DFT results

PBE0-D3(BJ)//ωB97X-D3(BJ) predicts that gaseous Ru(PH3)⁺ (quartet, cation of: (phosphine)ruthenium) (remark: the doublet is spin-contaminated, so the true gap may differ much) has an electronic energy difference E(doublet) − E(quartet) of 0.60 eV.

r²SCAN-D4//ωB97X-D3(BJ) predicts that gaseous IrF3⁻ (quartet, anion of: iridium trifluoride) (remark: a ground state's spin is unsure) has an electronic energy difference E(doublet) − E(quartet) of 0.19 eV.